Within HSE06, LaMoCuAl5 in C2 is found to have a computed band gap of 0.00 eV. Within optPBE-vdW, the (110) surface of HfZr3NbN5 in I4mm (6.8 Å film) (remark: doubtful: it includes the strain energy of another functional's geometry) is found to have a surface energy of 1.60 J/m².